Within r2SCAN, K3Li(SeO4)2 (space group P-3m1) is found to have a principal EFG component Vzz at the Li site of 0.00 ×10²¹ V/m², a principal EFG component Vzz at the Se site of -3.07 ×10²¹ V/m² and a (Vxx − Vyy)/Vzz at the Se site of 0.00.
the thallium zirconium fluoride TlZrF₅ (space group P2₁/c) was studied in r2SCAN, where its Pugh's ratio B/G equals 2.65, its longitudinal sound velocity vL equals 3.48 km s⁻¹, its speed of sound (transverse waves) equals 1.74 km s⁻¹, its average elastic wave velocity vm equals 1.95 km s⁻¹, its Debye characteristic temperature equals 236 K and its minimum lattice thermal conductivity κ_min equals 0.64 W/m·K.